formula	system	theory	remark	quadrupole coupling eQVzz/h of ⁹³Nb [MHz]
m-HfO2	Nb-H pair (Nb_Hf–H_i), charge +1, spin 1/2, about C1 symmetry, nucleus: Nb with 7 O at 2.05 to 2.20 Å and 1 H at 2.33 Å, part of the defect and with the most spin	r2SCAN on HSE06 geometries	not checked against measurements	-76.3